Simulation summary

With r2SCAN on HSE06 geometries, we obtain for the silicon-nitrogen pair (Si_Ga–N_O) in InGaZnO4 [P2/m] (Ga and Zn ordered in rows, charge +1, spin 1/2, on the O site with 2 Ga and 2 Zn at a mean 2.03 Å, about C1 symmetry, nucleus: Zn with 4 O at 1.94 to 1.98 Å, 2.59 Å from the atom with the most spin) a ⁶⁷Zn quadrupolar coupling constant CQ of -6.63 MHz and a spin density integrated over the atom's Voronoi cell of 0.013 electrons. With DD-PBE0 on HSE06 geometries, we obtain for the vacancy-silicon pair (V_Zn–Si_Zn) in ZnO (charge +1, spin 1/2, about C1 symmetry, nucleus: Zn with 4 O at 1.97 to 1.98 Å, 3.56 Å from the atom with the most spin) (remark: the sign means little, as η is near 1) a ⁶⁷Zn quadrupolar coupling constant CQ of -1.60 MHz.